Computed values

compound & space group & system & functional & remark & result \\
\hline
BaAuAl2 & No. 63 & - & DFT (r2SCAN) & - & resistivity times mean free path along worst axis 27.7 ×10⁻¹⁶ Ω m² \\
C12H10FN3O & No. 4 & - & r²SCAN+rVV10 & - & hole mass (along b) 2.4 m_e; hole mass (at 4° from c) 7.9 m_e; hole mass (at 4° from the normal to the bc plane) 16 m_e \\
TaIrSe4 & No. 31 & - & r²SCAN+rVV10 & - & mean Bader charge (Ir) 0.07 e; mean Bader charge (Ta) 1.86 e; mean Bader charge (Se) -0.48 e \\
Tb6Ni2Ga & No. 71 & - & DFT (r2SCAN) & - & formation energy -0.38 eV per atom \\
NbPt12Ga3 & No. 123 & - & DFT (r2SCAN) & - & colour CIELAB (L*) 83; colour CIELAB (a*) -2; colour CIELAB (b*) 0.00; colour CIELAB (C*) 2 \\
CoRuSi & No. 129 & - & DFT (r2SCAN) & - & field gradient Vzz (Co) 2.11 ×10²¹ V/m²; field gradient's asymmetry (Co) 0.00; quadrupole coupling size (Co) 21.4 MHz; highest NQR line (Co) 4.58 MHz; field gradient Vzz (Ru) -9.53 ×10²¹ V/m²; field gradient's asymmetry (Ru) 0.00 \\
Hf2TiCu2Zn5 & P4/mbm & - & DFT (r2SCAN) & - & net magnetic moment 0.11 μB per atom \\
ordered Hf0.5Ti0.5Ir3 & No. 123 & - & DFT (r2SCAN) & - & nearest neighbours (Ir–Ir) 2.69 Å; nearest neighbours (Ti–Ir) 2.72 Å; nearest neighbours (Hf–Ir) 2.76 Å \\
TaBr2F2 & No. 71 & - & r²SCAN+rVV10 & - & energy above hull 0.0 meV/atom; cohesive energy 4.83 eV/atom; density 5.94 g/cm³; formation energy with spin-orbit coupling -2.211 eV/atom \\
Na2YNpTe4 & P2/m & - & hybrid DFT (HSE06) & - & computed band gap 1.66 eV \\
Na2CO3 & No. 12 & - & DFT (r2SCAN) & - & mean Bader basin volume (Na) 8.2 Å³; mean Bader basin volume (C) 3.3 Å³; mean Bader basin volume (O) 15.9 Å³ \\
Zr2PdPtAl2 & P-6m2 & - & DFT (r2SCAN) & - & states at the Fermi level 0.57 per eV per atom \\
Na2SrCeS4 & No. 10 & - & hybrid DFT (HSE06) & - & computed band gap 2.06 eV \\
ordered Mg0.8Cd0.2Se & No. 156 & - & r²SCAN with spin–orbit coupling & - & r2SCAN gap with the coupling 2.10 eV \\
C4H6ClCuN10 & No. 13 & - & r²SCAN+rVV10 & - & energy above hull 385 meV/atom; cohesive energy 4.34 eV/atom; density 1.98 g/cm³ \\
Ba2RhPtIn4 & No. 38 & - & DFT (r2SCAN) & - & bulk modulus 48 GPa \\
TmAlCO & No. 186 & - & DFT (r2SCAN) & 4f levels left out & energy above hull 15 meV/atom; density 7.24 g/cm³ \\
Rb3Ca2US6 & No. 12 & - & r²SCAN+rVV10 & - & mean Bader charge (Rb) 0.80 e; mean Bader charge (Ca) 1.52 e; mean Bader charge (U) 2.21 e; mean Bader charge (S) -1.27 e \\
ZrNb2Ge2 & No. 127 & - & DFT (r2SCAN) & - & interband ε2 (0.5 eV) 54; interband ε2 (0.75 eV) 53; interband ε2 (1 eV) 42; interband ε2 (1.25 eV) 35; interband ε2 (1.5 eV) 27; interband ε2 (2 eV) 23 \\
RbLiScBr5 & No. 15 & - & r²SCAN+rVV10 & - & formation energy -1.89 eV per atom \\
Sb4(P2Se6)3 & P21/c & - & hybrid DFT (HSE06) & - & computed least direct gap 2.09 eV; computed band gap with spin-orbit coupling 2.02 eV; computed least direct gap with spin-orbit coupling 2.04 eV \\
RhSbO4 & No. 109 & 121Sb Mössbauer spectroscopy & DFT (r2SCAN) & - & isomer shift against InSb (Sb) 7.06 mm/s; quadrupole coupling (Sb) 3.16 mm/s; field gradient Vzz (Sb) -7.21 ×10²¹ V/m²; field gradient's asymmetry (Sb) 0.42 \\
TlAgBeBr4 & No. 11 & - & r²SCAN+rVV10 & - & quadrupole coupling size (Be) 0.077 MHz; highest NQR line (Be) 0.042 MHz \\
Hf2CuAs3 & No. 115 & - & DFT (r2SCAN) & - & volume 18.0 Å³ per atom \\
EuScO3 & No. 62 & - & DFT (r2SCAN) & - & mean Bader charge (Eu) 2.06 e; mean Bader charge (Sc) 2.08 e; mean Bader charge (O) -1.38 e \\
Y4RhSe3 & Cmmm & - & DFT (r2SCAN) & - & interband ε2 (0.5 eV) 46; interband ε2 (0.75 eV) 23; interband ε2 (1 eV) 9.3; interband ε2 (1.25 eV) 5.3; interband ε2 (1.5 eV) 3.8; interband ε2 (2 eV) 3.6 \\
Cs2SbF8 & No. 12 & - & r²SCAN shifted to the HSE06 gap & - & onset of direct absorption at 1 per μm 4.50 eV; computed onset above band gap 0.12 eV; onset of direct absorption at 10 per μm 5.07 eV; direct absorption at 589 nm 0.00 per μm; efficiency of an ideal solar cell 0.5 μm thick by direct absorption 0.0 % \\
VFeNiRh & Pmmm & - & DFT (r2SCAN) & - & elastic constant (C11) 279 GPa; elastic constant (C12) 153 GPa; elastic constant (C13) 159 GPa; elastic constant (C22) 339 GPa; elastic constant (C23) 150 GPa; elastic constant (C33) 285 GPa \\
Pd3Zn2Si & No. 65 & - & DFT (r2SCAN) & - & permittivity at 633 nm (ε1) -8.6; permittivity at 633 nm (ε2) 4.7 \\
Ni8Au & No. 139 & - & DFT (r2SCAN) & metallic, and in good metals electrons carry most of the heat & bulk over shear modulus 2.33; longitudinal sound speed 5.46 km/s; transverse sound speed 2.85 km/s; mean sound speed 3.19 km/s; Debye temperature 423 K; minimum lattice thermal conductivity 1.2 W/(m K) \\
Sc3ZnN & No. 63 & - & DFT (r2SCAN) & - & nearest neighbours (Sc–N) 2.23 Å; nearest neighbours (Sc–Zn) 2.83 Å \\
YMnAu4 & No. 123 & - & DFT (r2SCAN) & - & formation energy -0.57 eV per atom \\